GFN1-xTB (tight binding) predicts that Ge2Si (space group I4/mmm) (remark: doubtful: it relaxed to a cell whose proportions differ from the given one's by over 8%) has a DOS near E<sub>F</sub> (about ±0.2 eV) of 0.442 states/eV per atom, a Fermi velocity averaged over the Fermi surface of 9.320 10⁵ m/s and a relative energy E<sub>rel</sub> (reference: C2/m structure) of 510.1 meV atom⁻¹.

DFT (PBEsol) predicts that Fe3Co2Ni (space group P4/mmm) has a DOS near E<sub>F</sub> (about ±0.2 eV) of 1.056 states/eV per atom, a spin polarization ratio near the Fermi energy of -74.10 % and a maximum atom-resolved spin moment of 2.706 μ_B.

DFT (PBE) gives monoclinic ordered PdGe<sub>0.25</sub>Si<sub>0.75</sub> (space group Pm, no. 6) (-1% strain applied along the [100] axis) a DOS near E<sub>F</sub> (about ±0.2 eV) of 0.264 states/eV per atom, a strain energy E<sub>s</sub> of 0.484 meV atom⁻¹ and a uniaxial stress (tension positive) of -1.221 GPa.

DFT (PBEsol) gives monoclinic Ni<sub>3</sub>Sb<sub>2</sub>Sn<sub>2</sub> (space group C2/m, no. 12) (under biaxial strain of +2% in the (100) plane) a DOS near E<sub>F</sub> (about ±0.2 eV) of 0.436 states/eV per atom, a strain energy E<sub>s</sub> of 7.193 meV atom⁻¹ and an average of the two in-plane principal stresses (tension taken as positive) of 3.175 GPa.